r2SCAN+rVV10 gives a-Hf₀.₃₃La₀.₃Al₀.₂₉Si₀.₀₈O₁.₇₀₅ (remark: a learned potential made the glass) a Cahill-Pohl minimum thermal conductivity at 300 K of 0.88 W/(m·K), a Cahill-Pohl minimum thermal conductivity at high temperature of 0.98 W/(m·K), a longitudinal speed of sound of 4.94 km s⁻¹ and a transverse sound velocity of 2.54 km s⁻¹.
r²SCAN predicts that amorphous Co₀.₇₉Hf₀.₁₆Ta₀.₀₅ alloy (remark: a learned potential made the glass) has a harmonic specific heat at 100 K of 0.182 kJ/(kg K), a harmonic specific heat at 150 K of 0.232 kJ/(kg K), a harmonic specific heat at 200 K of 0.257 kJ/(kg K), a harmonic specific heat at 250 K of 0.270 kJ/(kg K), a harmonic specific heat at 300 K of 0.277 kJ/(kg K) and a harmonic specific heat at 400 K of 0.285 kJ/(kg K).